Calculated properties

Experiment gives TaN (hexagonal) a formation enthalpy of -251 kJ/mol (298 K). With DFT-LDA, we obtain for TaN (I41md) (remark: doubtful: it includes the strain energy of another functional's geometry) a formation enthalpy of -1.8 eV/atom. With DFT (PBE), we obtain for TaNbAsP (Imm2) a formation enthalpy of -0.8 eV/atom. With DFT (PBEsol), we obtain for LaBiTe2F2 (P3m1) ((2,2) superlattice) a formation enthalpy of -1.8 eV/atom. Calculations on ordered Cd0.5Mg0.5Te (I-42d) with DFT (PBEsol) yield a formation enthalpy of -0.6 eV/atom.